Calculated properties

With revTPSS, we obtain for MgLiNiIn (#119) (remark: doubtful: it includes the strain energy of another functional's geometry) a ΔE_mix vs. Fm-3m MgNi2In and Fm-3m MgLi2In of -24.10 meV/atom.